formula & symmetry & system & method & remark & result & observed \\
\hline
Ti$_2$WCu$_4$Al(100) slab & P2$_1$/m & 11.6 Å film & rev-vdW-DF2 & - & E$_{vac}$ − E$_F$ 3.5 eV & - \\
GaSiTe$_4$ & I-4 & Br at the Te position (BrTe), 1 in 20 & DFT-PBEsol & - & substitution energy -0.9 eV & - \\
V2NbTa2C5 & I4/mmm & - & optB88-vdW & - & electronic DOS in a window of about ±0.2 eV centered on the Fermi energy 0.478 states/eV per atom & - \\
RbMoPO5Cl(100) & P4/nmm & 12.9 Å film & PBEsol+DMFT & - & largest local d moment surviving at long times in the paramagnet 0.947 μB; maximum short-time (τ = 0) d-shell moment 1.702 μB & - \\
RuFeIrSi(110) slab & F-43m & 8.3 Å film & r2SCAN+rVV10 & - & E$_{vac}$ − E$_F$ 5.0 eV & - \\
Cu2CdSiSe4 & Pmn21 & Au substituting for Cd, 1 in 4 & DFT-PBEsol & - & substitution energy 1.4 eV & - \\
CsO$_3$Br(11-20) slab & R3m & 12.9 Å film & DFT-r2SCAN & - & surface formation energy 0.2 J/m^2 & - \\
Hf$_3$PtS$_8$ & - & neutral Hf vacancy defect (VHf) (site 1 of 2) in a sheet, 36-atom cell & DFT-r2SCAN & doubtful: the moment doesn't fit the electron count, so bands are partly filled on this k-mesh & net magnetic moment of the simulation cell (spin only) 3.512 μB; highest spin magnetic moment among all atomic sites 0.426 μB & - \\
HfZr$_{12}$Zn$_3$ & P4/mmm & neutral Hf-on-Zr antisite defect (HfZr) (site 1 of 5), 32-atom cell & r2SCAN+rVV10 & - & electronic DOS in a window of about ±0.4 eV centered on the Fermi energy 0.953 states/eV per atom & - \\
Sn$_3$S$_4$Se$_2$ & C2/m & sheet, 1 layer & rev-vdW-DF2 & - & formation energy -0.4 eV per atom & - \\
CaNiRuGe$_2$ & I-4m2 & neutral interstitial N (N$_{i}$), 25-atom cell, from the pure elements & DFT-PBEsol & - & E$_{form}$ 0.7 eV & - \\
Hf$_2$Mo$_3$Ge$_4$ & P2$_1$/c & - & PET-OMAD-S (machine-learned potential) & - & formation energy -0.5 eV per atom & - \\
CaScCuSe$_3$ & P2$_1$/m & - & r2SCAN+D3(BJ) & - & hole effective mass (harmonic mean over directions) 0.677 m₀ & - \\
MgTi4Rh5 & P4/mmm & - & DFT-r2SCAN & - & electronic DOS in a window of about ±0.2 eV centered on the Fermi energy 0.918 states/eV per atom & - \\
Cl6 In1 Li2 Rb1 & R-3 & neutral H_i, 30-atom cell & DFT (LDA) & - & net magnetic moment of the simulation cell (spin only) 1 μB; highest spin magnetic moment among all atomic sites 0.451 μB & - \\
Ti2Se & C2/m & - & MGGAC & - & theoretical electronic band gap 0.0 eV & - \\
Sc2Ni6Si & P-3m1 & - & DFT-r2SCAN & - & formation energy -0.5 eV per atom & - \\
Ba$_2$SnTe$_3$(11-20) slab & P-3m1 & 4.8 Å film & HISS+SOC & - & theoretical electronic band gap 2.4 eV & - \\
HfOsAs(10-10) slab & P-62m & 22.5 Å film & DFT-HSE06 & - & theoretical electronic band gap 0.0 eV & bulk HfOsAs (C22 (Fe2P type), P-62m): band gap 0 eV (a metal, no gap) \\
K$_2$NaScF$_6$(100) slab & I4/m & 11.9 Å film & r2SCAN+D3(BJ) & - & ionization potential (IP) 7.1 eV & - \\
CsTlTeSe$_2$(010) slab & C2/m & 8.1 Å film & HISS & - & EA 3.7 eV & - \\
Ir2Si & Pnma & (010) surface, 6.0 Å film & DFT-r2SCAN & - & surface formation energy 2.4 J/m^2 & - \\
AgAuAl2STe3 & P1 & - & DFT-PBEsol & - & mean separation ⟨d⟩ between gold and its 4 closest neighbors 2.665 Å & - \\
La3Rh9B2Sb & P-3m1 & Cl substituting for B, 1 in 4 & r2SCAN+SOC & - & electronic DOS in a window of about ±0.4 eV centered on the Fermi energy 0.590 states/eV per atom & - \\